r2SCAN meta-GGA predicts that triclinic AgAlHBr₃ in P1 has a direction-averaged hole mass mh (harmonic mean) of 1.597 m_e.

HSE06 hybrid DFT gives CsGeBiI6 in P312 an average volume per atom of 51.9 Å^3/atom.

HSE06 hybrid DFT predicts that BaZnO2 in P3121 has a calculated band-gap energy of 3.96 eV.

r2SCAN meta-GGA gives KAsSe3 in Immm an E_f of -0.50 eV per atom.

r2SCAN meta-GGA predicts that rhombohedral Ir₃Co₄ in R3m has a magnetization M of 1.17 μ_B/atom.

r2SCAN meta-GGA predicts that tetragonal Tl₂CdGeS₄ in I4̄2m has a cell length a of 7.830 Å, a cell parameter along the c axis of 6.577 Å, a mass density of 5.947 g/cc and an average nearest-neighbour interatomic distance of 2.537 Å.

DFT (PBEsol) gives orthorhombic Cd₂Hg₂S₃Te in Pmmm an E_f of -0.23 eV per atom.

vdW-DF-cx gives Y5S7 in C2/m an average DOS within approximately ±0.4 eV of the Fermi level of 0.179 states/eV per atom.